Simulation summary

DFT (r2SCAN) predicts that LaAuGe (space group No. 186) ((0001) biaxial strain, ε = +1.5%) has a strain perpendicular to the (0001) plane of -1.758 %.

DFT (PBEsol) gives 1T-PdTe<sub>2</sub> ((0001) biaxial strain, ε = +1.2%) a strain perpendicular to the (0001) plane of -1.430 %.

DFT (PBEsol) gives SiC (space group P3m1) (+1.5% biaxial strain in the (0001) plane) a strain perpendicular to the (0001) plane of -0.319 %.

DFT (PBEsol) gives GaBPSb (space group No. 156) ((0001) biaxial strain, ε = +3%) (remark: doubtful) a strain perpendicular to the (0001) plane of -0.534 %.

DFT (PBEsol) predicts that wurtzite ZnO (space group No. 186) ((0001) biaxial strain, ε = -2.4%) has a strain perpendicular to the (0001) plane of 2.391 %.

DFT (PBEsol) predicts that niggliite (PtSn) ((0001) biaxial strain, ε = -2.4%) has a strain perpendicular to the (0001) plane of 1.637 %.

DFT (PBEsol) gives MgZnSe2 (space group P3m1) (+2% biaxial strain in the (0001) plane) a strain perpendicular to the (0001) plane of -1.561 %.

DFT (r2SCAN) predicts that wurtzite SiGe (space group No. 186) ((0001) biaxial strain, ε = +2.4%) has a strain perpendicular to the (0001) plane of -0.552 %.

DFT (PBEsol) gives MgGeN<sub>2</sub> (space group No. 156) ((0001) biaxial strain, ε = +1.5%) a strain perpendicular to the (0001) plane of -0.723 %.

DFT (PBEsol) predicts that ScGaN<sub>2</sub> (space group No. 156) ((0001) biaxial strain, ε = +1%) has a strain perpendicular to the (0001) plane of -1.306 %.

DFT (PBEsol) predicts that AlH<sub>3</sub> (space group No. 167) ((0001) biaxial strain, ε = -0.75%) has a strain perpendicular to the (0001) plane of 0.234 %.

DFT (r2SCAN) predicts that α-GeTe (space group No. 160) ((0001) biaxial strain, ε = -1%) has a strain perpendicular to the (0001) plane of 1.246 %.